First-principles data

## trigonal ScInGaN3 in P3m1
TASK results
calculated band gap: 2.52 eV

## trigonal NiRu3Cu8 in P-3m1
r²SCAN results
wavenumber of the lowest-lying optical phonon at the Brillouin zone centre (negative if imaginary): 102.0 cm^-1

## orthorhombic ordered Al1.5Ga0.5NAs in Amm2
HSE06 results
calculated band gap: 0.00 eV

## trigonal GaInAsBi in P3m1, lattice fixed to that of GaInAsSb
r²SCAN results
average nearest-neighbour interatomic distance: 2.597 angstrom
avg. NN distance at the Bi site (4 neighbors): 2.730 angstrom